crystal, space group, method, result
Fe2Rh, No. 63, r2SCAN meta-GGA, shear modulus 95 GPa; Young's modulus 247 GPa
maricite-type AgMnVO4, -, r²SCAN+rVV10, magnetic moment 0.00 μB per atom